We ran MS0 on monoclinic HfZrInN [P2/c] ((2+2) SL) and found that its computed electronic band gap is 0.00 eV. When orthorhombic Ta3FeNi [Cmmm] ((1+1) SL) is calculated with HSE06 hybrid DFT, the computed electronic band gap is 0.00 eV. We ran HSE06 hybrid DFT on trigonal TiNbIr2SiGe [P3m1] ((1+1) SL) (remark: doubtful: it includes the strain energy of another functional's geometry) and found that its enthalpy of formation is -0.87 eV atom⁻¹. When tetragonal NiCo3Al2 [P4/mmm] is calculated with DFT (PBEsol), the cell volume per atom is 11.0 Å³/atom. When rhombohedral CoPtNiSi3 [R3m] is calculated with DFT (PBEsol), the density of states within about 0.4 eV of the Fermi energy is 0.486 states/eV per atom. We ran EAM (force field) on Zr4FeCo [I422] (remark: doubtful: it relaxed to a cell whose proportions differ from the given one's by over 8%) and found that its cell volume per atom is 18.1 Å³/atom. We ran HSE06 hybrid DFT on monoclinic RuPSe [P2_1/c] and found that its cell volume per atom is 16.0 Å³/atom. We ran r2SCAN meta-GGA on tetragonal PbZnSbF [P4/nmm] and found that its computed electronic band gap is 0.00 eV.